Compound  Case  Functional  Remark  Bader effective charge of the Ta being attacked [e]  Bader charge on the leaving O atom [e]  Bader charge on the F atom of the molecule [e]  net Bader charge on the transferring H [e]
amorphous-phase Ta2O5  reaction Ta-O + HF → Ta-F + H-O of one molecule with one Ta-O bond, at one 1.89 Å bond picked for a low product, with the attacked Ta bonded to 6 O, and the leaving O to 2 Ta at an angle of 151° to the bond, in the product  r2SCAN+rVV10  a learned potential made the glass; other bonds change too; the molecule splits at another bond first; the attacked bond doesn't fully break  3.00  -1.32  -0.77  0.66